Compound  System  Theory  Remark  Thermochemical threshold energy at 0 K [eV]
the gas-phase ion-pair formation e⁻ + nPrOH → nPr⁺ (rearranged) + OH⁻ + e⁻  parent molecule: 1-propanol  B2GP-PLYP-D3(BJ)//ωB97X-D3(BJ)  not checked against measurements  9.34
dissociative (e,2e) ionization of gas-phase SiH<sub>3</sub>(CF<sub>3</sub>) to CF<sub>3</sub>⁺ and neutral SiH<sub>3</sub>  -  r2SCAN-D4//ωB97X-D3(BJ)  not checked against measurements  12.42
gas-phase dissociative ionization e⁻ + Hf(NMe2)(OH) → Hf(OH) + NMe2⁺ + 2 e⁻  -  B2GP-PLYP-D3(BJ)//ωB97X-D3(BJ)  not checked against measurements; a ground state's spin is unsure; the ion is taken intact, though it has a lower isomer  12.85
MoH⁻ formation by electron attachment to gas-phase Mo(O)H with loss of a neutral oxygen atom  -  B2GP-PLYP-D3(BJ)//ωB97X-D3(BJ)  not checked against measurements; a ground state's spin is unsure; spin-contaminated  5.66
gas-phase dissociative electron attachment e⁻ + Zr(MeCp)2 → Zr(MeCp)⁻ + MeCp  -  r2SCAN-D4//ωB97X-D3(BJ)  not checked against measurements  3.86
dissociative ionization of gas-phase IrH(CO) by electron impact to give Ir(CO)⁺ + H + 2e⁻  -  ωB97M-V//ωB97X-D3(BJ)  not checked against measurements; unsure, as CCSD(T) disagrees; includes a large, rough spin-orbit shift  11.04
gas-phase dissociative ionization e⁻ + TeCl(OMe) → Te(OMe) + Cl⁺ + 2 e⁻  -  B2GP-PLYP-D3(BJ)//ωB97X-D3(BJ)  not checked against measurements  15.56
gas-phase dissociative electron attachment e⁻ + GaCl(NEtMe) → GaCl + NEtMe⁻  -  CCSD(T)//ωB97X-D3(BJ)  not checked against measurements  0.27
the gas-phase dissociative ionization e⁻ + MoO2(Me-amd) → MoO(Me-amd)⁺ + O + 2 e⁻  Me-amd: N,N'-dimethylacetamidinato  PBE0-D3(BJ)//ωB97X-D3(BJ)  not checked against measurements  13.08
gas-phase dissociative ionization e⁻ + GeMe3(SiH3) → GeMe3 + SiH3⁺ + 2 e⁻  -  PBE0-D3(BJ)//ωB97X-D3(BJ)  not checked against measurements  11.31
gas-phase dissociative ionization e⁻ + i-C4H10 → iBu⁺ (rearranged) + H + 2 e⁻  parent molecule: isobutane  PBE0-D3(BJ)//ωB97X-D3(BJ)  -  10.59
the gas-phase ion-pair formation e⁻ + Si(OEt)4 → Si(OEt)3⁺ + OEt⁻ + e⁻  -  B2GP-PLYP-D3(BJ)//ωB97X-D3(BJ)  not checked against measurements  9.42
the gas-phase dissociative ionization e⁻ + TeMe(NHMe) → TeMe + NHMe⁺ (rearranged) + 2 e⁻  -  r2SCAN-D4//ωB97X-D3(BJ)  not checked against measurements  7.93
reaction VO<sub>2</sub>Cl(g) + e⁻ → VO<sub>2</sub>⁺(g) + Cl⁻(g) + e⁻  -  ωB97M-V//ωB97X-D3(BJ)  not checked against measurements  9.29
the gas-phase dissociative electron attachment e⁻ + GaH2(PH3) → GaH(PH3) + H⁻  -  B2GP-PLYP-D3(BJ)//ωB97X-D3(BJ)  not checked against measurements  1.37
the gas-phase dissociative ionization e⁻ + TeMe → Te⁺ + CH3 + 2 e⁻  -  CCSD(T)//ωB97X-D3(BJ)  not checked against measurements  11.05
ionizing electron–Fe(CO)<sub>3</sub>(NH<sub>3</sub>) collision in the gas phase that yields the Fe(CO)<sub>2</sub>(NH<sub>3</sub>) cation, a neutral CO fragment and 2 free electrons  -  ωB97M-V//ωB97X-D3(BJ)  not checked against measurements; far from the other functionals  7.00
gas-phase dissociative ionization e⁻ + ZnCl(StBu) → Zn(StBu) + Cl⁺ + 2 e⁻  -  ωB97M-V//ωB97X-D3(BJ)  not checked against measurements  17.52
gas-phase dissociative ionization e⁻ + Ti(SMe)4 → Ti(SMe)3⁺ + SMe + 2 e⁻  -  ωB97M-V//ωB97X-D3(BJ)  not checked against measurements  9.88
TiCl<sub>3</sub>⁻ formation by electron attachment to gas-phase TiCl<sub>3</sub>Br with loss of a neutral bromine atom  -  r2SCAN-D4//ωB97X-D3(BJ)  not checked against measurements  1.68
gas-phase dissociative ionization e⁻ + Ir(OMe)3 → Ir(OMe)2 + OCH3⁺ (rearranged) + 2 e⁻  -  PBE0-D3(BJ)//ωB97X-D3(BJ)  not checked against measurements; a ground state's spin is unsure  10.06
gas-phase ion-pair formation e⁻ + Ir(EtCp)(C2H4)2 → Ir(EtCp)(C2H4)⁻ + C2H4⁺ + e⁻  -  B2GP-PLYP-D3(BJ)//ωB97X-D3(BJ)  not checked against measurements  11.70
the gas-phase dissociative ionization e⁻ + FeI(CO) → FeI + CO⁺ + 2 e⁻  -  r2SCAN-D4//ωB97X-D3(BJ)  not checked against measurements; a ground state's spin is unsure  16.06
gas-phase dissociative ionization e⁻ + SbH2(vinyl) → SbH2⁺ + C2H3 + 2 e⁻  -  PBE0-D3(BJ)//ωB97X-D3(BJ)  not checked against measurements  11.42
gas-phase ion-pair formation e⁻ + IrCp(CO)(PF3) → Ir(CO)(PF3)⁺ + Cp⁻ + e⁻  -  PBE0-D3(BJ)//ωB97X-D3(BJ)  not checked against measurements  10.67
gas-phase dissociative electron attachment e⁻ + TaCl4(StBu) → TaCl4 + StBu⁻  -  PBE0-D3(BJ)//ωB97X-D3(BJ)  not checked against measurements  0.82
ionizing electron–CHF<sub>2</sub>CF<sub>2</sub>CHF<sub>2</sub> collision in the gas phase that yields the CHF<sub>2</sub>CF<sub>2</sub> cation, a neutral CHF<sub>2</sub> fragment and 2 free electrons  parent molecule: 1,1,2,2,3,3-hexafluoropropane  r2SCAN-D4//ωB97X-D3(BJ)  -  12.56
dissociative (e,2e) ionization of gas-phase RhH(CO)<sub>2</sub> to CO⁺ and neutral RhH(CO)  -  r2SCAN-D4//ωB97X-D3(BJ)  not checked against measurements  15.71
dissociative ionization of gas-phase SO<sub>3</sub> by electron impact to give SO<sub>2</sub>⁺ + O + 2e⁻  -  B2GP-PLYP-D3(BJ)//ωB97X-D3(BJ)  not checked against measurements  15.61
F⁻ production by DEA to gas-phase SbHF<sub>2</sub> with SbHF as the neutral fragment  -  B2GP-PLYP-D3(BJ)//ωB97X-D3(BJ)  not checked against measurements  1.26
gas-phase dissociative ionization e⁻ + HfCl3(NMe2) → HfCl3⁺ + NMe2 + 2 e⁻  -  r2SCAN-D4//ωB97X-D3(BJ)  not checked against measurements  11.80
gas-phase dissociative electron attachment e⁻ + MoCpMe2 → MoMe2 + Cp⁻  -  r2SCAN-D4//ωB97X-D3(BJ)  not checked against measurements; a ground state's spin is unsure  1.33